Simulation summary

At the r2SCAN+rVV10 level, C₁₁H₂₀AuClN₂ in C2/c, #15 shows a N 2p electron count per atom (filled states) of 3.3, an occupied N 2p band center relative to the valence band maximum of -5.87 eV, a H 1s electron count per atom (filled states) of 0.6, an occupied H 1s band center relative to the valence band maximum of -4.58 eV, an Au 5d electron count per atom (filled states) of 9.5 and an occupied Au 5d band center relative to the valence band maximum of -1.90 eV.

According to r2SCAN shifted to the HSE06 gap, GdPtSbO6 in P312 has a direct absorption onset at α = 1 μm⁻¹ of 4.35 eV, a computed absorption edge offset above Eg of 0.28 eV, a direct absorption onset at α = 10 μm⁻¹ of 4.62 eV, a direct optical absorption coefficient α at λ = 589 nm of 0.00 per μm and an ideal solar cell efficiency for a 0.5 μm thick absorber with direct absorption only of 0.0 %.